Simulation summary

formula; system; functional; result
the transition state of the gas-phase protolysis TiCl4 + CH3CH2OH → Ti(CH3CH2O)Cl3 + HCl; singlet path; ωB97X-D3(BJ); "breaking Ti–Cl bond length 2.68 Å; Ti-Cl Mayer bond order (breaking bond) 0.49; breaking H–O bond length 1.29 Å; H-O Mayer bond order (breaking bond) 0.31; interatomic distance R(Ti-O) of the incipient bond 1.88 Å; forming-bond Ti-O Mayer BO 0.77"
reactant complex of the gas-phase ligand exchange TiHCpCl2 + AlH3 → TiH2CpCl + AlH2Cl; calculated as a singlet; ωB97X-D3(BJ); "r(Ti–Cl) of the scissile bond 2.24 Å; Ti-Cl Mayer bond order (bond broken by the reaction) 1.15; r(Al–H) of the scissile bond 1.69 Å; Al-H Mayer bond order (bond broken by the reaction) 0.48; Ti–H distance (bond formed in the reaction) 1.82 Å; Mayer bond index of the Ti-H bond that the reaction creates 0.46"
the gas-phase ligand exchange Ti(CH3CH(CH3)O)4 + SiH2Cl2 → Ti(CH3CH(CH3)O)3Cl + SiH2ClOCH(CH3)2; -; ωB97X-D3(BJ); "Ti–Cl internuclear separation for the new bond in the first-listed product 2.25 Å; Mayer's bond order for the new titanium-chlorine bond in the first-listed product 1.00; q_Hirshfeld(Ti) in product 1 0.55 e; new Si–O bond length in the second product 1.63 Å; Mayer bond order of the second product's new silicon–oxygen bond 1.21; Si Hirshfeld charge (product 2) 0.40 e"
the gas-phase protolysis TiCl3F + HF → TiCl2F2 + HCl; -; ωB97X-D3(BJ); "length of the reacting Ti–Cl bond in the first reactant 2.16 Å; BO_Mayer(Ti–Cl) of the reacting bond in reactant 1 1.17; atomic charge of Ti in the first reactant from Hirshfeld population analysis 0.52 e; length of the reacting H–F bond in the second reactant 0.93 Å; second-reactant Mayer bond order for the H–F bond that undergoes reaction 0.97"
the transition state of the gas-phase protolysis Ti(CH3)Cl3 + CH3OH → Ti(CH3O)(CH3)Cl2 + HCl; singlet path; ωB97X-D3(BJ); "breaking Ti–Cl bond length 2.74 Å; Ti-Cl Mayer bond order (breaking bond) 0.43; breaking H–O bond length 1.33 Å; H-O Mayer bond order (breaking bond) 0.27; interatomic distance R(Ti-O) of the incipient bond 1.88 Å; forming-bond Ti-O Mayer BO 0.73"